| Crystal | System | Method | Remark | TS Si···Cl distance (bond cleavage) [Å] | Imaginary frequency of the transition state (magnitude, rigid slab) [cm^-1] | net Bader charge on the adsorbate in the activated complex [e] | Zero-point vibrational energy correction to the forward reaction barrier [eV] |
|---|---|---|---|---|---|---|---|
| elementary step cyclo[CH(SiCl2)CHCHCHCH]* ⟶ cyclo[CH(SiCl)CHCHCHCH]* + Cl* on the Ni-terminated (100) facet of δ-Ni2Si in the cell setting b < a < c | - | rev-vdW-DF2 | - | 3.01 | 67 | -0.27 | -0.01 |
| SiCl3N(C(CH3)(NCH(CH3)2))(CH(CH3)2)* → SiCl2N(C(CH3)(NCH(CH3)2))(CH(CH3)2)* + Cl* on the Ni/Si-terminated NiSi(111) surface | - | rev-vdW-DF2 | - | 2.38 | 121 | -1.47 | 0.00 |
| elementary step *SiCl → *Cl + *Si on the Si-terminated tetragonal WSi2(112) surface | - | rev-vdW-DF2 | - | 2.27 | 100 | -0.24 | -0.02 |
| elementary step SiCl2CH3* → SiClCH3* + Cl* on the Si-terminated (011) surface of IrSi (axes b < a < c) | - | rev-vdW-DF2 | - | 2.48 | 36 | 0.14 | -0.01 |
| the reaction Si2Cl6* → SiCl2SiCl3* + Cl* on Si-terminated CoSi2(111) precovered with 2.7 Co per nm² | 1.12 nm² cell | rev-vdW-DF2 | DFT didn't follow the whole path; the saddle is mainly another motion than the bond's breaking | 2.10 | 59 | -0.17 | -0.01 |
| the reaction SiHCl2* → SiHCl* + Cl* on Ni(111) | - | rev-vdW-DF2 | - | 2.37 | 68 | -0.06 | -0.01 |
| chlorine transfer from adsorbed SiCl3OCH(CH2N(CH3)2)(CH3) to the Si-terminated (111) face of NiSi2 (forming SiCl2OCH(CH2N(CH3)2)(CH3)* + Cl*) | - | rev-vdW-DF2 | - | 2.29 | 75 | -0.51 | -0.04 |
| the reaction SiCl* → Cl* + Si* on Ir(111) | - | rev-vdW-DF2 | - | 2.61 | 92 | 0.58 | -0.03 |
| SiCl2N(CH3)2* → SiClN(CH3)2* + Cl* on Co/Si-terminated CoSi(100) | - | rev-vdW-DF2 | - | 2.72 | 75 | -0.30 | -0.02 |
| cyclo[C(CH3)(SiCl2)CHCHCHCH]* → cyclo[C(CH3)(SiCl)CHCHCHCH]* + Cl* on the Sc/Si-terminated ScSi(010) surface (axes c < a < b) | - | rev-vdW-DF2 | - | 2.69 | 87 | -1.27 | -0.02 |
| the reaction SiH2Cl* → SiH2* + Cl* on Si-terminated Mo5Si3(110) | - | rev-vdW-DF2 | - | 2.54 | 49 | -0.47 | -0.03 |
| reaction SiCl* → Cl* + Si* on Si-terminated HfSi(210) (axes b < c < a) | - | rev-vdW-DF2 | - | 2.59 | 36 | -0.78 | -0.02 |
| the reaction SiClF3* → SiF3* + Cl* on Si-terminated C54-TiSi2(111) | - | rev-vdW-DF2 | - | 2.28 | 76 | -0.43 | -0.03 |
| SiCl2CH3* dissociation to SiClCH3* + Cl* at the (110) surface of molybdenum | - | rev-vdW-DF2 | further bonds break past the saddle | 2.51 | 33 | -0.62 | -0.02 |
| reaction SiH2Cl2* → SiH2Cl* + Cl* on Si-terminated ZrSi2(021) (axes c < a < b) | - | rev-vdW-DF2 | DFT didn't follow the whole path | 2.07 | 51 | -0.17 | -0.03 |